DFT results

| Formula | Case | Functional | Remark | Oxygen K-edge XAS onset (0.25 Mb cross-section threshold) [eV] | E_centroid (O K-edge XAS, 528–548 eV) [eV] | Position of the 1st of 3 absorption peaks at the O K edge [eV] | O K-edge absorption peak energy (2nd of 3 peaks) [eV] | Oxygen K-edge NEXAFS peak position (3rd peak out of 3) [eV] |
|---|---|---|---|---|---|---|---|---|
| low-density amorphous InGaZnO4 (5.53 g/cm³) | O atom (of a hydroxyl; neighbours Zn at 1.97 Å (which has 4 O), Ga at 2.21 Å (5 O), In at 2.25 Å (6 O); H at 0.968 Å; 0.97 Å from the defect) at interstitial H (charge +1; as a hydroxyl; nearest metals Zn at 2.5 Å, Ga at 2.7 Å, In at 2.8 Å, Zn at 2.9 Å and Zn at 3.0 Å), spectrum broadened by 1 eV, photon energies calibrated using the experimental ZnO peak | r2SCAN with half a core hole | such values missed their lab check; a learned potential made the glass | 533.82 | 540.14 | 536.2 | 539.2 | 543.5 |